vdW-DF-C09 predicts that BiNaSeTe (#160) has a polycrystalline shear modulus in the Voigt-Reuss-Hill approximation of 21.05 GPa, a modulus of elasticity (Hill average) of 52.75 GPa, an elastic tensor component C11 of 70.73 GPa, an elastic tensor component C12 of 21.02 GPa and an elastic tensor component C13 of 23.69 GPa.
PET-MAD-S 1.6 (machine-learned potential) predicts that Cd3ZnSe4 (P-4m2) has a polycrystalline shear modulus in the Voigt-Reuss-Hill approximation of 18.75 GPa, a modulus of elasticity (Hill average) of 50.10 GPa, an elastic tensor component C11 of 79.62 GPa, an elastic tensor component C12 of 27.90 GPa, an elastic tensor component C13 of 43.84 GPa and an elastic tensor component C33 of 68.82 GPa.
DFT-PBEsol predicts that GaNbO4 (I-4) has a polycrystalline shear modulus in the Voigt-Reuss-Hill approximation of 16.73 GPa, a modulus of elasticity (Hill average) of 45.76 GPa, an elastic tensor component C44 of 22.26 GPa, an aggregate shear-wave velocity VS of 2.580 km/s and a θD from elastic constants of 296.2 K.
PET-MAD-S 1.6+D3(BJ) (machine-learned potential) gives LiYOS (P4/nmm) a polycrystalline shear modulus in the Voigt-Reuss-Hill approximation of 41.96 GPa, a modulus of elasticity (Hill average) of 105.7 GPa, an elastic tensor component C11 of 179.1 GPa, an elastic tensor component C12 of 33.73 GPa, an elastic tensor component C13 of 30.84 GPa and an elastic tensor component C33 of 119.9 GPa.
PET-OMat-S (machine-learned potential) gives SrPH (R3m) a polycrystalline shear modulus in the Voigt-Reuss-Hill approximation of 20.80 GPa, a modulus of elasticity (Hill average) of 52.04 GPa, an elastic tensor component C11 of 64.45 GPa, an elastic tensor component C12 of 26.19 GPa, an elastic tensor component C13 of 21.32 GPa and an elastic tensor component C33 of 50.42 GPa.
PET-OMat-S (machine-learned potential) gives barium gold antimonide (Ba2AuSb) (#38) a polycrystalline shear modulus in the Voigt-Reuss-Hill approximation of 11.91 GPa, a modulus of elasticity (Hill average) of 31.14 GPa, an energy relative to the Fm-3m phase of 53.64 meV/atom, a Voigt-Reuss-Hill Poisson ratio ν_VRH of 0.307, a polycrystalline longitudinal elastic wave velocity vl of 2.570 km/s and an aggregate shear-wave velocity VS of 1.356 km/s.
EAM (force field) gives Zr4PdPt (P4/mmm) a polycrystalline shear modulus in the Voigt-Reuss-Hill approximation of 26.55 GPa, a modulus of elasticity (Hill average) of 74.44 GPa, an elastic tensor component C11 of 137.1 GPa, an elastic tensor component C12 of 114.7 GPa, an elastic tensor component C13 of 124.7 GPa and an elastic tensor component C33 of 139.4 GPa.
DFT-PBEsol predicts that lithium bismuth telluride (LiBiTe2) (#166) has a polycrystalline shear modulus in the Voigt-Reuss-Hill approximation of 20.73 GPa, a modulus of elasticity (Hill average) of 51.84 GPa, an elastic tensor component C11 of 66.97 GPa, an elastic tensor component C12 of 20.23 GPa and an elastic tensor component C13 of 22.13 GPa.
SevenNet-l3i5+D3(BJ) (machine-learned potential) predicts that cadmium stannate (Cd2SnO4) (#12) has a polycrystalline shear modulus in the Voigt-Reuss-Hill approximation of 26.85 GPa, a modulus of elasticity (Hill average) of 73.77 GPa, a Voigt-Reuss-Hill Poisson ratio ν_VRH of 0.374, a polycrystalline longitudinal elastic wave velocity vl of 4.321 km/s, an aggregate shear-wave velocity VS of 1.941 km/s and a θD from elastic constants of 273.3 K.
MACE-MPA-0 (machine-learned potential) predicts that the Zr-Cu-Pd-Au compound ZrCuPdAu (#47) (remark: doubtful: it relaxed to a cell whose proportions differ from the given one's by over 8%) has a polycrystalline shear modulus in the Voigt-Reuss-Hill approximation of 24.67 GPa, a modulus of elasticity (Hill average) of 69.51 GPa, a Voigt-Reuss-Hill Poisson ratio ν_VRH of 0.409, a polycrystalline longitudinal elastic wave velocity vl of 3.764 km/s, an aggregate shear-wave velocity VS of 1.478 km/s and a θD from elastic constants of 194.6 K.
PET-MAD-S 1.6 (machine-learned potential) gives indium gallium antimonide (InGaSb2) (#10) (remark: doubtful) a polycrystalline shear modulus in the Voigt-Reuss-Hill approximation of 17.75 GPa, a modulus of elasticity (Hill average) of 47.47 GPa, a Voigt-Reuss-Hill Poisson ratio ν_VRH of 0.337, a polycrystalline longitudinal elastic wave velocity vl of 3.271 km/s, an aggregate shear-wave velocity VS of 1.621 km/s and a θD from elastic constants of 182.1 K.
PET-OMAD-S (machine-learned potential) gives magnesium tungsten selenide (MgWSe4) (#13) a polycrystalline shear modulus in the Voigt-Reuss-Hill approximation of 18.06 GPa, a modulus of elasticity (Hill average) of 48.81 GPa, a Voigt-Reuss-Hill Poisson ratio ν_VRH of 0.351, a polycrystalline longitudinal elastic wave velocity vl of 3.544 km/s, an aggregate shear-wave velocity VS of 1.696 km/s and a θD from elastic constants of 199.4 K.
SevenNet-l3i5 (machine-learned potential) predicts that the Zr-Ti-Ag-In compound Zr4Ti2AgIn (#6) has a polycrystalline shear modulus in the Voigt-Reuss-Hill approximation of 16.46 GPa, a modulus of elasticity (Hill average) of 46.71 GPa, a highest Γ-point phonon frequency of the simulation cell of 169.2 cm^-1, an energy relative to the composition-weighted average of Zr6AgIn and Ti6AgIn in their Pm-3 forms of 19.63 meV/atom, a Voigt-Reuss-Hill Poisson ratio ν_VRH of 0.419 and a polycrystalline longitudinal elastic wave velocity vl of 4.160 km/s.
GFN1-xTB (tight binding) predicts that Al5As2P2Sb (#119) has a polycrystalline shear modulus in the Voigt-Reuss-Hill approximation of 15.04 GPa, a modulus of elasticity (Hill average) of 42.08 GPa, an elastic tensor component C11 of 119.0 GPa, an elastic tensor component C12 of 34.14 GPa, an elastic tensor component C13 of 56.10 GPa and an elastic tensor component C33 of 94.48 GPa.
DFT-PBEsol predicts that strontium calcium oxide (Sr3CaO4) (#65) has a polycrystalline shear modulus in the Voigt-Reuss-Hill approximation of 62.57 GPa, a modulus of elasticity (Hill average) of 154.8 GPa, a Voigt-Reuss-Hill Poisson ratio ν_VRH of 0.237, a polycrystalline longitudinal elastic wave velocity vl of 6.172 km/s, an aggregate shear-wave velocity VS of 3.625 km/s and a θD from elastic constants of 474.8 K.
DFT-PBEsol gives Br3CdCl3RbY (#1) a polycrystalline shear modulus in the Voigt-Reuss-Hill approximation of 4.88 GPa, a modulus of elasticity (Hill average) of 13.02 GPa, a highest Γ-point phonon frequency of the simulation cell of 256.8 cm^-1, an energy relative to the composition-weighted average of RbCdYBr6 and RbCdYCl6 in their P312 forms of -0.979 meV/atom, a Voigt-Reuss-Hill Poisson ratio ν_VRH of 0.333 and a polycrystalline longitudinal elastic wave velocity vl of 2.396 km/s.
DFT-r2SCAN predicts that CaMoO4 (I41/amd) has a polycrystalline shear modulus in the Voigt-Reuss-Hill approximation of 29.86 GPa, a modulus of elasticity (Hill average) of 79.66 GPa, an elastic tensor component C11 of 154.3 GPa, an elastic tensor component C12 of 33.66 GPa, an elastic tensor component C13 of 46.36 GPa and an elastic tensor component C33 of 159.6 GPa. In the lab, CaMoO4 (I41/a) shows a shear modulus of 40 GPa and a Young's modulus of 103 GPa.
PET-OMat-S (machine-learned potential) gives the Li-Ta-Pt-Cd compound LiTaPtCd (#216) a polycrystalline shear modulus in the Voigt-Reuss-Hill approximation of 58.96 GPa, a modulus of elasticity (Hill average) of 156.0 GPa, an elastic tensor component C11 of 187.8 GPa, an elastic tensor component C12 of 126.4 GPa, an elastic tensor component C44 of 91.08 GPa and a Voigt-Reuss-Hill Poisson ratio ν_VRH of 0.323.
PET-OMAD-S+D3(BJ) (machine-learned potential) gives Cl2SSr2 (#166) a polycrystalline shear modulus in the Voigt-Reuss-Hill approximation of 14.79 GPa, a modulus of elasticity (Hill average) of 37.81 GPa, an elastic tensor component C11 of 65.33 GPa, an elastic tensor component C12 of 20.41 GPa, an elastic tensor component C13 of 19.09 GPa and an elastic tensor component C33 of 29.00 GPa.
MACE-MPA-0 (machine-learned potential) predicts that InBNP (Pmc21) has a polycrystalline shear modulus in the Voigt-Reuss-Hill approximation of 25.73 GPa, a modulus of elasticity (Hill average) of 70.41 GPa, a Voigt-Reuss-Hill Poisson ratio ν_VRH of 0.368, a polycrystalline longitudinal elastic wave velocity vl of 5.013 km/s, an aggregate shear-wave velocity VS of 2.292 km/s and a θD from elastic constants of 315.7 K.
PET-OMAD-S (machine-learned potential) gives InS4TeTl (#82) a polycrystalline shear modulus in the Voigt-Reuss-Hill approximation of 11.79 GPa, a modulus of elasticity (Hill average) of 29.04 GPa, a highest Γ-point phonon frequency of the simulation cell of 326.1 cm^-1, an energy relative to the composition-weighted average of In2TeS4 and Tl2TeS4 in their I4/m forms of 2.017 meV/atom, a Voigt-Reuss-Hill Poisson ratio ν_VRH of 0.232 and a polycrystalline longitudinal elastic wave velocity vl of 2.537 km/s.
PET-OMAD-S (machine-learned potential) gives the Nb-Rh-Co compound NbRhCo2 (#123) a polycrystalline shear modulus in the Voigt-Reuss-Hill approximation of 136.5 GPa, a modulus of elasticity (Hill average) of 341.2 GPa, an elastic tensor component C11 of 363.6 GPa, an elastic tensor component C12 of 189.2 GPa, an elastic tensor component C13 of 149.5 GPa and an elastic tensor component C33 of 346.5 GPa.
PET-OMat-S (machine-learned potential) gives Ta5NbCN2 (P3m1) a polycrystalline shear modulus in the Voigt-Reuss-Hill approximation of 95.50 GPa, a modulus of elasticity (Hill average) of 253.3 GPa, an elastic tensor component C11 of 384.1 GPa, an elastic tensor component C12 of 142.2 GPa, an elastic tensor component C13 of 179.1 GPa and an elastic tensor component C33 of 421.9 GPa.
rVV10 predicts that PtSSe3Zr (#6) has a polycrystalline shear modulus in the Voigt-Reuss-Hill approximation of 21.24 GPa, a modulus of elasticity (Hill average) of 54.18 GPa and a Voigt-Reuss-Hill Poisson ratio ν_VRH of 0.275.